Computed values

r2SCAN run on substitutional Cu at the Ru site of the Σ5 (210)[001] symmetric tilt grain boundary in CsCl-type RuAl, 1 solute atom per 1.19 nm² (remark: not checked against measurements; the host has moments that may be an artifact) finished: Rice-Wang strengthening energy per solute atom (positive = strengthening, negative = embrittling), solute in its most stable site on either fracture surface = -0.55 eV, change in ideal work of separation per area, solute in its most stable free-surface site on either side = -0.07 J/m^2, surface binding energy of the solute with respect to a substitutional site in bulk RuAl, most stable site on either fracture surface, negative for binding = -0.50 eV
RPBE run on Al-site Sn at the [11̄0] symmetric tilt Σ3 (111) grain boundary in CsCl-type IrAl, 1 solute atom per 0.62 nm² (remark: not checked against measurements; the fracture surfaces are metastable) finished: Rice-Wang strengthening energy per solute atom (positive = strengthening, negative = embrittling), solute in its most stable site on either fracture surface = -1.14 eV
r2SCAN run on B at the Rh(111)/β-Si₃N₄(0001) coincidence interface, 1.56 nm² of interface per solute atom, surface cell ratio 25:3, relative rotation 30°, residual Si₃N₄ strain 2% / 2% (remark: this method missed its lab check; an idealized interface, with no sites tried inside the Si3N4; the fracture surfaces are metastable; the host has moments that may be an artifact; includes a transfer of charge that parted faces wouldn't have) finished: Rice-Wang change in work of separation per solute atom, solute on the Si₃N₄ fracture surface (negative if embrittling) = 0.68 eV, change in work of separation per unit area, solute on the Si₃N₄ fracture surface = 0.07 J/m^2
RPBE run on Cl substituting for Ni at the coincidence interface of Si-terminated NiSi2(111) with Si-terminated 3C-SiC(111), one solute atom per 1.13 nm², matched at 9:13 surface cells, rotated by 13.9°, SiC strained by 2.9% and 2.9% (remark: the same calculation in r2SCAN missed its lab check; an idealized interface, with no sites tried inside the SiC; the conductor would break within itself first; includes a transfer of charge that parted faces wouldn't have) finished: Rice-Wang change in work of separation per solute atom, solute on the SiC fracture surface (negative if embrittling) = -3.61 eV
r2SCAN run on Ta-segregated W(001)/TiN(001) coincidence interface, 0.80 nm² of interface per solute atom, surface cell ratio 8:9, relative rotation 45°, residual TiN strain -0.2% / -0.2% (remark: this method missed its lab check; an idealized interface, with no sites tried inside the TiN) finished: Rice-Wang change in work of separation per solute atom, solute on the TiN fracture surface (negative if embrittling) = 4.74 eV, change in work of separation per unit area, solute on the TiN fracture surface = 0.95 J/m^2
rev-vdW-DF2 run on substitutional Mg on the Co site at the coincidence-site-lattice interface between Si-terminated CoSi₂(111) and bilayer graphene, one solute per 1.10 nm² of interface, 3:7 surface-cell match, rotation angle 10.9°, graphene under 0.1% and 0.1% in-plane strain (remark: the same calculation in r2SCAN missed its lab check; an idealized interface, with no sites tried inside the graphene) finished: Rice-Wang change in work of separation per solute atom, solute on the CoSi₂ fracture surface (negative if embrittling) = 0.18 eV
RPBE run on F at the coincidence interface of Ru(0001) with N-terminated TiN(111), one solute atom per 1.01 nm², matched at 16:13 surface cells, rotated by 13.9°, TiN strained by 0.3% and 0.3% (remark: the same calculation in r2SCAN missed its lab check; an idealized interface, with no sites tried inside the TiN) finished: effect of solute on work of separation, per solute atom, Rice-Wang (positive = cohesion-enhancing, negative = embrittling), Ru-side fracture surface carrying the solute = -2.66 eV
r2SCAN run on Mo_Si at the CoSi₂(111) (Si-terminated)/TaN(0001) (WC-type, N-terminated) coincidence interface, 0.86 nm² of interface per solute atom, surface cell ratio 7:12, relative rotation 10.9°, residual TaN strain -2.2% / -2.2% (remark: this method missed its lab check; an idealized interface, with no sites tried inside the TaN; a lower structure may exist; the clean interface may be only metastable; the conductor would break within itself first; the fracture surfaces are metastable) finished: Rice-Wang change in work of separation per solute atom, solute on the CoSi₂ fracture surface (negative if embrittling) = 0.32 eV, change in work of separation per unit area, solute on the CoSi₂ fracture surface = 0.06 J/m^2
r2SCAN run on solute Ge at a Σ = 3 (110) twist boundary in BCC Mo, 1 solute atom per 0.84 nm² (remark: only its sign was checked against measurements) finished: Rice-Wang strengthening energy per solute atom (positive = strengthening, negative = embrittling), solute in its most stable site on either fracture surface = -1.44 eV, change in ideal work of separation per area, solute in its most stable free-surface site on either side = -0.27 J/m^2
r2SCAN run on Ta solute at the Σ5(210)[001] STGB in bcc W, 1 solute atom per 0.90 nm² (remark: only its sign was checked against measurements) finished: effect of solute on work of separation, per solute atom, Rice-Wang (positive = cohesion-enhancing, negative = embrittling), without solute rearrangement to other surface sites = 0.08 eV, segregation-induced change in ideal work of fracture per unit area, solute staying at its as-cleaved site = 0.01 J/m^2
PBEsol run on Si→As substitution at the coincident-site-lattice interface of C54 TiSi₂(001) and TiN(111) with N termination, solute density one per 1.38 nm², 7:19 coincidence cell, 4.2° rotation, TiN strained by -3.1% and -3.6%, cell setting with a shortest and c longest (remark: the same calculation in r2SCAN missed its lab check; an idealized interface, with no sites tried inside the TiN; the conductor would break within itself first; the fracture surfaces are metastable) finished: Rice-Wang change in work of separation per solute atom, solute on the TiSi₂ fracture surface (negative if embrittling) = -1.13 eV
r2SCAN run on Ag at the coincidence interface of Ir(111) with Ti-terminated TiN(111), one solute atom per 1.02 nm², matched at 16:13 surface cells, rotated by 13.9°, TiN strained by 0.8% and 0.8% (remark: this method missed its lab check; an idealized interface, with no sites tried inside the TiN; the conductor would break within itself first) finished: Rice-Wang change in work of separation per solute atom, solute on the TiN fracture surface (negative if embrittling) = -1.29 eV, change in work of separation per unit area, solute on the TiN fracture surface = -0.20 J/m^2
RPBE run on Y segregated at the Σ3 (111)[11̄0] symmetric tilt grain boundary in fcc Cu, 1 solute atom per 0.66 nm² (remark: only its sign in r2SCAN was checked against measurements) finished: Rice-Wang strengthening energy per solute atom (positive = strengthening, negative = embrittling), solute in its most stable site on either fracture surface = -1.23 eV
r2SCAN run on (101̄2) twin boundary of WC-structure TaN doped with F on an interstitial site, 1 solute atom per 0.69 nm² (remark: not checked against measurements) finished: effect of solute on work of separation, per solute atom, Rice-Wang (positive = cohesion-enhancing, negative = embrittling), without solute rearrangement to other surface sites = -2.25 eV, segregation-induced change in ideal work of fracture per unit area, solute staying at its as-cleaved site = -0.52 J/m^2, ΔE_FS, interstitial solute from bulk TaN to the cleaved surface, solute not relocated after cleavage (negative if bound) = -5.64 eV
PBEsol run on interstitial B at the coincidence interface of Al-terminated θ-CuAl2(001) with Ti(0001), solute coverage 1 atom per 1.08 nm², 3:15 coincidence cell, 15° rotation, Ti strained 0.1% and -3.6% (remark: the same calculation in r2SCAN missed its lab check; an idealized interface, with no sites tried inside the Ti; the partner has distorted; may depend strongly on the coverage; the interface was relaxed in a higher electronic state; a lower, rearranged form isn't counted; the conductor would break within itself first; the fracture surfaces are metastable) finished: effect of solute on work of separation, per solute atom, Rice-Wang (positive = cohesion-enhancing, negative = embrittling), Ti-side fracture surface carrying the solute = 0.64 eV
r2SCAN run on Sb substituting for Si at the coincidence interface of tetragonal MoSi₂(110) with N-terminated WC-type TaN(0001), 0.71 nm² of interface per solute atom, surface cell ratio 4:9, relative rotation 0.1°, residual TaN strain 2.8% / 2.5% (remark: this method missed its lab check; an idealized interface, with no sites tried inside the TaN; the host has moments that may be an artifact; the fracture surfaces are metastable) finished: Rice-Wang change in work of separation per solute atom, solute on the TaN fracture surface (negative if embrittling) = -1.22 eV, change in work of separation per unit area, solute on the TaN fracture surface = -0.28 J/m^2